Calculated properties

Within DFT-PBEsol, tetragonal Hf₂PdZn₂ (space group I4/mmm, no. 139) is found to have a net magnetic moment μ of 0.00 μB per atom.
The (001) surface of Rh6Ir3Au (space group P4/mmm) was studied in RPBE, where its RPBE-calculated nitrogen adsorption energy ΔE_N* equals 0.12 eV, its RPBE-calculated oxygen adsorption energy ΔE_O* equals 0.74 eV and its nitrogen adsorption energy minus oxygen adsorption energy calculated with the RPBE functional equals -0.61 eV.
Within DD-r2SCANH with spin-orbit coupling, barytocalcite BaCa(CO₃)₂ is found to have a computed band-gap energy of 9.04 eV.
orthorhombic TiTeSe₄ (space group Cmcm, no. 63) was studied in optB86b-vdW, where its enthalpy of formation equals -0.52 eV atom⁻¹.